{"formula": "AgBC4N4", "sg": "P-43m", "case": "+1.5% uniaxial strain along [111]", "experiment": "unstrained AgBC4N4 (cubic, P-43m): a = 5.732 Å, density = 1.964 g/cm³ (X-ray density)", "xc": "r2SCAN", "a-axis length [Å]": 5.747, "volumetric mass density [g/cc]": 1.950, "mean NN distance [Å]": 1.302, "minimum first-shell coordination distance d_min of N [Å]": 1.151, "longest center-to-vertex distance in the N coordination polyhedron [Å]": 1.151, "strain averaged over the two transverse directions [%]": -0.679}
{"formula": "Cu₂O₃Pb", "sg": "Cmmm", "xc": "LDA", "remark": "without LO-TO splitting", "highest optical phonon frequency at Γ [cm-1]": 607}